compound & symmetry & theory & result \\
\hline
trigonal LiTlTcBr$_{6}$ & P$\bar{3}$1c & r2SCAN+rVV10 & principal component of the electric field gradient at the technetium site 0.149 ×10²¹ V/m²; (V$_{xx}$ − V$_{yy}$)/V$_{zz}$ at the Tc site 0.85; magnitude of C$_{Q}$(Tc) 0.466 MHz; position of the highest-frequency peak in the technetium NQR spectrum 0.073 MHz; principal component of the electric field gradient at the bromine site 32.6 ×10²¹ V/m²; (V$_{xx}$ − V$_{yy}$)/V$_{zz}$ at the Br site 0.23 \\
triclinic C$_{17}$H$_{20}$F$_{2}$N$_{4}$O$_{3}$S & P1 & r2SCAN+rVV10 & principal component of the electric field gradient at the sulfur site 6.82 ×10²¹ V/m²; (V$_{xx}$ − V$_{yy}$)/V$_{zz}$ at the S site 0.05; magnitude of C$_{Q}$(S) 11.5 MHz; position of the highest-frequency peak in the sulfur NQR spectrum 5.73 MHz \\
orthorhombic LuSBr & Pmmn & r2SCAN+rVV10 & principal component of the electric field gradient at the lutetium site -2.29 ×10²¹ V/m²; (V$_{xx}$ − V$_{yy}$)/V$_{zz}$ at the Lu site 0.52; magnitude of C$_{Q}$(Lu) 193 MHz; position of the highest-frequency peak in the lutetium NQR spectrum 40.3 MHz; principal component of the electric field gradient at the sulfur site 1.00 ×10²¹ V/m²; (V$_{xx}$ − V$_{yy}$)/V$_{zz}$ at the S site 0.61 \\
cubic Cd$_{3}$MnS$_{4}$ & P$\bar{4}$3m & r2SCAN+rVV10 & principal component of the electric field gradient at the cadmium site 1.89 ×10²¹ V/m²; (V$_{xx}$ − V$_{yy}$)/V$_{zz}$ at the Cd site 0.00; principal component of the electric field gradient at the manganese site 0.016 ×10²¹ V/m²; (V$_{xx}$ − V$_{yy}$)/V$_{zz}$ at the Mn site 0.00; magnitude of C$_{Q}$(Mn) 0.129 MHz; position of the highest-frequency peak in the manganese NQR spectrum 0.039 MHz \\